Crystal & System & Functional & Remark & ΔE$_{ads}$ for the molecularly adsorbed state (negative = stable) [eV] \\
\hline
clean (110) surface of tungsten & MoO2Br2 adsorbed on a full inhibitor layer of bis(dimethylamino)dimethylsilane (bound by SiMe2(NMe2)2 → SiC4H12N* + C2H6N*; 1.3 per nm²), less one molecule per cell,, 1.48 nm² of surface per supercell & r2SCAN+rVV10 & not checked against measurements & -4.58 \\
Cl-passivated Si(100)-2×1 with each dimer atom bonded to one Cl & Si3H8 adsorbed, 1.18 nm² of surface per supercell & optB88-vdW//r2SCAN+rVV10 & not checked against measurements & -0.46 \\
model native oxide of Mo (amorphous MoO$_3$, 4.1 OH per nm²) bearing O-MoO$_2$Br* from O-H* + MoO$_2$Br$_2$ → O-MoO$_2$Br* + HBr & H2 adsorbed, 1.46 nm² of surface per supercell & r2SCAN+rVV10 & not checked against measurements; one patch of a glass that a learned potential made; the precursor's own reaction is doubtful & -0.07 \\
amorphous SiO$_2$ with 4.1 OH/nm² & HfCl4 adsorbed on a full inhibitor layer of (tert-butyl)(dimethylamino)dimethylsilane (bound by SiMe2(tBu)(NMe2) + H* → SiC6H15* + C2H7N; 2.1 per nm²), 1.45 nm² of surface per supercell & HSE06-D3(BJ)//r2SCAN+rVV10 & not checked against measurements; one patch of a glass that a learned potential made; the slab has a lower form & -0.84 \\
amorphous HfO$_2$ with 6.7 OH/nm² & tetrakis(dimethylamido)hafnium adsorbed on a full inhibitor layer of benzoic acid (bound by PhCOOH + OH* → C7H5O2* + H2O; 5.0 per nm²), less one molecule per cell,, 1.19 nm² of surface per supercell & optB88-vdW//r2SCAN+rVV10 & not checked against measurements; one patch of a glass that a learned potential made & -0.99 \\
clean (110) surface of molybdenum & MoF6 adsorbed on a full inhibitor layer of acetic acid (bound by AcOH → C2H3O* + O* + ½ H2; 3.9 per nm²), 1.54 nm² of surface per supercell & optB88-vdW//r2SCAN+rVV10 & not checked against measurements; the adsorbed precursor is ionized, so this holds only at about one per cell & -1.19 \\
bare Cu(100) & tricarbonyl(trimethylenemethane)ruthenium adsorbed on a full inhibitor layer of butanethiol (bound by BuSH → C4H9S* + ½ H2; 5.9 per nm²), 1.01 nm² cell & optB88-vdW//r2SCAN+rVV10 & not checked against measurements & -0.48 \\
H-passivated Ge(100)-2×1 with each dimer atom bonded to one H & MoOCl4 adsorbed, 1.28 nm² of surface per supercell & rev-vdW-DF2//r2SCAN+rVV10 & not checked against measurements; an electron probably moves on adsorption & -0.92 \\
pristine (100) surface of TiN & Mo(CO)6 adsorbed on a full inhibitor layer of benzaldehyde (bound by benzaldehyde → benzaldehyde*; 2.2 per nm²), less one molecule per cell,, 1.78 nm² of surface per supercell & optB88-vdW//r2SCAN+rVV10 & not checked against measurements; its electronic state is in doubt & -1.07 \\
wurtzite CoO(0001) with 5.7 bridging OH per nm² (a model of cobalt's native oxide) & H2O adsorbed on a full inhibitor layer of butanethiol (bound by BuSH + OH* → C4H9S* + H2O; 5.7 per nm²), 1.40 nm² cell & rev-vdW-DF2//r2SCAN+rVV10 & r2SCAN+rVV10 missed its lab check on layers' densities and losses; includes a rearrangement of the surface; this method nearly closes the oxide's gap & 0.15 \\
hydroxylated monoclinic ZrO$_2$ ($\bar{1}$11) surface with a bridging OH density of 4.5 nm⁻² & HfCl4 adsorbed on a full inhibitor layer of acetic acid (bound by AcOH + OH* → C2H3O2* + H2O; 4.5 per nm²), less one molecule per cell,, 1.33 nm² of surface per supercell & ωB97M-V//r2SCAN+rVV10 & not checked against measurements & -2.60 \\
β-phase Si$_3$N$_4$ (0001) facet with areal densities [Cl] = 6.0 nm⁻² and [NH] = 6.0 nm⁻² & bis(cyclopentadienyl)ruthenium adsorbed, 1.50 nm² of surface per supercell & r2SCAN+rVV10 & not checked against measurements & -0.45 \\